| Compound | System | Functional | Bond length from Mo to oxo [Å] | Bond length from Mo to hydroxide [Å] | Shortest bond length from Mo to water [Å] | Longest bond length from Mo to water [Å] |
|---|---|---|---|---|---|---|
| [MoO(OH)(H2O)4]²⁺(aq) | distorted octahedral, doublet | B3LYP-D4/C-PCM with no outer waters | 1.663 | 1.886 | 2.085 | 2.273 |